{"formula": "ordered In₀.₂Ga₀.₈As₀.₄Sb₀.₆", "sg": "#44", "xc": "PBEsol+D3(BJ)", "remark": "doubtful: it includes the strain energy of another functional's geometry", "formation energy per atom [eV per atom]": -0.10}
{"formula": "SrLi2Al3", "sg": "P6/mmm", "xc": "DFT-LDA", "formation energy per atom [eV per atom]": -0.23}